Task: estimate the transition-state theory on r2SCAN+rVV10 result for the reaction O-[C5H15N2Si]* + MoCl5 → O-MoCl4* + [C5H15N2Si]Cl at a full inhibitor layer of tris(dimethylamino)(methyl)silane (bound by SiMe(NMe2)3 + H* → SiC5H15N2* + C2H7N; 1.4 per nm²), less one molecule per cell, on amorphous SiO$_2$ with 4.1 OH/nm² (1.45 nm² periodic slab, gas held at 10 Pa) (remark: not checked against measurements; one patch of a glass that a learned potential made; the slab has a lower form; with estimated vibrations).
Answer: lg(A/s⁻¹) for the forward reaction of the adsorbed reactant, T = 400 °C 13.2 and log10 of the first-order rate constant for reaction of the adsorbed species, in s⁻¹, at 400 °C -10.0

Q: What does transition-state theory on r2SCAN+rVV10 give for the reaction [C11H19O2]* + Ru(EtCp)2 → EtCp* + [C11H19O2]Ru(EtCp)* (Ru(EtCp)2 = bis(ethylcyclopentadienyl)ruthenium) at a full inhibitor layer of 2,2,6,6-tetramethyl-3,5-heptanedione (enol) (bound by Hthd → C11H19O2* + ½ H2; 1.9 per nm²) on bare Ru(0001) (1.57 nm² cell, gas at 10 Pa) (remark: not checked against measurements; from a constrained structure, not a true saddle; with estimated vibrations)?
A: The lg(A/s⁻¹) for the forward reaction of the adsorbed reactant, T = 250 °C is 12.8 and the log10 of the first-order rate constant for reaction of the adsorbed species, in s⁻¹, at 250 °C is -46.6.

Q: What does transition-state theory on r2SCAN+rVV10 give for the reaction Ru(EtCp)2 → Ru(EtCp)* + EtCp* (Ru(EtCp)2 = bis(ethylcyclopentadienyl)ruthenium) at a full inhibitor layer of 1-octanethiol (bound by OctSH → C8H17S* + ½ H2; 6.1 per nm²), less one molecule per cell, on pristine Cu(111) (1.48 nm² periodic slab, gas held at 10 Pa) (remark: not checked against measurements; from a constrained structure, not a true saddle; the inhibitors move aside, over an unknown barrier; with estimated vibrations)?
A: The lg(A/s⁻¹) for the forward reaction of the adsorbed reactant, T = 250 °C is 13.9 and the log10 of the first-order rate constant for reaction of the adsorbed species, in s⁻¹, at 250 °C is -45.1.

Q: What does transition-state theory on r2SCAN+rVV10 give for the reaction N-H* + AlHMe2 → N-AlHMe* + CH4 (AlHMe2 = hydridodimethylaluminium) on amorphous Si3N4 with 4.3 NH2 and 4.3 NH per nm² (1.16 nm² cell, gas at 10 Pa) (remark: this method missed its lab check on sticking probabilities; a higher saddle may lie on the way; its edge-sharing tetrahedra may be unusually reactive; one patch of a glass that a learned potential made; the slab has a lower form; with estimated vibrations)?
A: The lg(A/s⁻¹) for the forward reaction of the adsorbed reactant, T = 250 °C is 13.0 and the log10 of the first-order rate constant for reaction of the adsorbed species, in s⁻¹, at 250 °C is 2.7.

Task: estimate the transition-state theory on r2SCAN+rVV10 result for the reaction Hf(NMe2)4 → Hf(NMe2)3* + NMe2* (Hf(NMe2)4 = tetrakis(dimethylamido)hafnium) on pristine W(110) (1.13 nm² periodic slab, gas held at 10 Pa) (remark: this method missed its lab check on sticking probabilities; a higher saddle may lie on the way; with estimated vibrations).
Answer: lg(A/s⁻¹) for the forward reaction of the adsorbed reactant, T = 250 °C 13.0 and log10 of the first-order rate constant for reaction of the adsorbed species, in s⁻¹, at 250 °C 8.6

Task: estimate the transition-state theory on r2SCAN+rVV10 result for the reaction GaMe3 → GaMe2* + Me* (GaMe3 = trimethylgallium) at a full inhibitor layer of butanethiol (bound by BuSH → C4H9S* + ½ H2; 5.9 per nm²) on pristine Mo(110) (1.54 nm² periodic slab, gas held at 10 Pa) (remark: not checked against measurements; a higher saddle may lie on the way; from a constrained structure, not a true saddle; the inhibitors move aside, over an unknown barrier; the top may be a constrained point on the way into the layer; with estimated vibrations).
Answer: lg(A/s⁻¹) for the forward reaction of the adsorbed reactant, T = 250 °C 10.9 and log10 of the first-order rate constant for reaction of the adsorbed species, in s⁻¹, at 250 °C -10.8

Task: estimate the transition-state theory on r2SCAN+rVV10 result for the reaction O-[C3H9Si]* + Ru(EtCp)2 → O-Ru(EtCp)* + [C3H9Si]EtCp (Ru(EtCp)2 = bis(ethylcyclopentadienyl)ruthenium) at a full inhibitor layer of (dimethylamino)trimethylsilane (bound by SiMe3(NMe2) + H* → SiC3H9* + C2H7N; 2.5 per nm²), less one molecule per cell, on amorphous HfO$_2$ with 6.7 OH/nm² (1.19 nm² periodic slab, gas held at 10 Pa) (remark: not checked against measurements; a higher saddle may lie on the way; an unconfirmed saddle; one patch of a glass that a learned potential made; with estimated vibrations).
Answer: lg(A/s⁻¹) for the forward reaction of the adsorbed reactant, T = 250 °C 12.5 and log10 of the first-order rate constant for reaction of the adsorbed species, in s⁻¹, at 250 °C -29.9